orthorhombic Ni2Si (Pnma, No. 62), point defect O_i, most stable position, O coordination: 2 Si + 4 Ni, O precursor: H2O, by-product: H2 / PBEsol on rescaled r2SCAN geometries (remark: not checked against measurements) / solution energy (without zero-point energy) 2.73 eV / solution energy (with zero-point energy from r2SCAN) 2.50 eV
IrAl (Pm-3m), P trapped at a vacancy of Al, P next to 8 Ir and 6 Al, including the vacancy's formation, P taken from PH3 with release of H2, removed Al referred to the pure element / RPBE on rescaled r2SCAN geometries (remark: not checked against measurements; the real crystal is probably full of vacancies, unlike this ideal one) / solution energy (without zero-point energy) 3.43 eV / solution energy (with zero-point energy from r2SCAN) 3.23 eV
tetragonal CuAl2 (I4/mcm, No. 140), point defect Pd_Cu / PBEsol on r2SCAN geometries (remark: not checked against measurements) / solution energy (against bulk Pd and bulk Cu) -1.15 eV
hexagonal TaB2 (P6/mmm, No. 191), point defect Cu_Ta / PBEsol on r2SCAN geometries (remark: not checked against measurements) / solution energy (against bulk Cu and bulk Ta) 2.32 eV